Relaxed structures from a DFT study of a free-standing (001) film of 2 cation layers cut from polar orthorhombic (Pca21) HfO2; polar axis c, bare, faces named by its polarization as cut

They can include metastable forms, forms that only their symmetry keeps from distorting, and reference structures, such as a clean host or a free molecule. Many lattices were held, and may come from another functional. Learned potentials proposed many of the starting structures, and made any amorphous part.

A film (4 Hf and 8 O atoms), relaxed in r2SCAN+rVV10:
12
Lattice="5.0147 0 0 0 5.2247 0 0 0 18.5" pbc="T T F"
O 2.191 0.926 7.013
O 4.698 3.538 7.013
Hf 3.401 2.216 7.874
Hf 0.894 4.828 7.874
O 4.847 1.103 8.685
O 2.34 3.715 8.685
O 2.662 1.508 9.815
O 0.155 4.121 9.815
Hf 4.108 0.395 10.626
Hf 1.601 3.008 10.626
O 0.304 1.685 11.487
O 2.811 4.298 11.487

A film (4 Hf and 8 O atoms), relaxed in r2SCAN+rVV10:
12
Lattice="5.0147 0 0 0 5.2247 0 0 0 18.3" pbc="T T F"
O 4.655 1.135 7.018
O 0.352 3.748 7.018
Hf 0.885 0.072 8.074
Hf 4.123 2.684 8.074
O 2.415 1.468 8.717
O 2.593 4.081 8.717
O 4.92 1.457 9.59
O 0.088 4.07 9.59
Hf 3.394 0.064 10.236
Hf 1.614 2.677 10.236
O 2.126 1.11 11.282
O 2.883 3.722 11.282
